Computed values

1. monoclinic ZrO2 (P21/c), Y on Zr's site, charge -1, atom: Zr with 7 O at 2.00 to 2.28 Å, 4.0 Å from the defect: DFT (r2SCAN) net Bader charge on Zr in the ground state 2.65 e, Zr Bader charge variation ΔQ with respect to the perfect lattice -0.01 e
2. monoclinic ordered Hf₀.₅Zr₀.₅O₂ (Pc), substitutional C impurity at the O site, polar o-phase, (001) planes stacked Hf/Zr/Hf/Zr, q = -2, O site with 2 × d(Hf–O) of 2.12–2.24 Å and 2 × d(Zr–O) of 2.15–2.26 Å: DFT (r2SCAN) Bader partial charge q on one zirconium atom lying 4.5 Å from the defect center 2.65 e
3. cubic silicon (Fd-3m), Zr on Si's site at the intrinsic stacking fault on (111), charge state 0: r2SCAN (VASP) QTAIM charge of Zr in the site adjacent to the fault plane 1.4 e, minimum Zr–Si separation for the site nearest the fault plane 2.559 angstrom, Zr off-site displacement (site nearest the fault plane) 1.04 angstrom, Bader charge of Zr far from the fault 1.4 e, shortest Zr–Si bond length far from the fault 2.545 angstrom, distance of the Zr atom from its ideal site in the bulk-like region far from the fault 0.89 angstrom
4. α-cristobalite SiO₂(101) surface with 4.9 single silanol groups per nm², Zr atom (in C16H42N4Zr; bonded to 4 N, and to O of the surface) of reacted Zr(NEt2)4 (turned into C16H42N4Zr (with H2 from the slab, on O)), θ = 0.61 nm⁻²: r2SCAN on r2SCAN+rVV10 geometries (remark: other products may be lower) Zr Bader charge (ground state) 2.42 e, Bader charge of Zr with the core hole (hole charge included) 2.34 e, increase in the adsorbate's Bader electron population with the core hole (an overestimate of the charge transfer) 0.19